Simulation summary

With r2SCAN, we obtain for Zr4Pd3PtGe4 [Pm] an E_f of -0.99 eV per atom.
Calculations on Ti6Ni2N [C2/m] with LDA yield a calculated band gap Eg of 0.00 eV.
With PBEsol, we obtain for a (11-20) film of BeZnS2 (about 7 Å thick ({110} on the underlying cubic axes)) a lattice parameter along the a axis of 6.254 Å, a b-axis length of 6.281 Å, an average nearest-neighbor distance of 2.108 Å and a thickness between the outermost atoms of 6.021 Å.
With r2SCAN+rVV10, we obtain for CaCrO3(001) [Pnma] (d_slab = 10.5 Å) (remark: not the ground state; doubtful: it includes the strain energy of another functional's geometry) a surface formation energy of 1.40 J/m^2.
Calculations on the point defect Sn_Sb (site 3 of 4) in In6PAsSb4 [P1] (on 1 of 8 sublattice sites) with PBEsol yield a ΔE_sub of 0.63 eV.
With r2SCAN, we obtain for the point defect N_O (6-fold site) in antiferrodistortive strontium titanium oxide (on 1 of 24 sublattice sites) a total spin magnetic moment of the cell of 1 μ_B and a maximum site-projected spin moment of 0.550 μ_B.
With HSE06, we obtain for Si substituting for B in CsB3H3 [Fm-3m] (1 in 24) (remark: doubtful: it includes the strain energy of another functional's geometry) a ΔE_sub of 3.87 eV.
With HSE12s, we obtain for BaFeCoP2 [I-4m2] a calculated band gap Eg of 0.00 eV.
With HISS, we obtain for Ti2TaCu6(11-20) [P6/mmm] (d_slab = 10.9 Å) a DOS within ~0.2 eV of EF of 0.477 states/eV per atom.
With r2SCAN, we obtain for TiIr(010) [Cmcm] (d_slab = 8.2 Å) (remark: doubtful: the cells may differ in a second way, such as a distortion that only some of them made, so their differences needn't come from the stated change) a surface formation energy of 2.51 J/m^2.
With v2-sregTM, we obtain for MnIr3Al2 [P4/mmm] a DOS within ~0.4 eV of EF of 0.393 states/eV per atom and a maximum site-projected spin moment of 3.525 μ_B.
With r2SCAN, we obtain for Li2CdCoN2 [Cm] (remark: doubtful: a missing or small moment may come from starting with too little spin, or none) a volume per atom of 11.2 Å³ per atom.